Calculated properties

When a surface Ni atom (bonded to 4 Si, and to F of the adsorbate; 0.1 Å above the adsorbate-free surface's top heavy atom) beside intact adsorbed SF4 on clean NiSi(010) surface (indexed in Pnma with b as the shortest axis) (coverage = 0.89/nm2) is calculated with PBEsol ΔSCF on r²SCAN+rVV10 geometries (remark: its lab check passed, but had no case like this; the thin slab distorts; the surface is metastable, as it has a lower form; its calibration, in a metal, may not carry over; at best metastable, as a reacted form is lower), the Ni 2p3/2 binding energy (referenced to the Fermi level, calibrated to one measured line) is 852.76 eV. We ran RPBE ΔSCF on r²SCAN+rVV10 geometries on a surface Ni atom (bonded to H and 9 Ni, and to S of the adsorbate; 0.1 Å above the adsorbate-free surface's top heavy atom) beside reacted EtSH (split into C2H5S (on Ni) and H (on Ni)) on clean (111) surface of nickel (coverage = 1.20/nm2) (remark: its lab check passed, but had no case like this; its calibration, in a metal, may not carry over; other products may be lower; about the mean of a spin-split line) and found that its Ni 2p3/2 binding energy (referenced to the Fermi level, calibrated to one measured line) is 852.33 eV.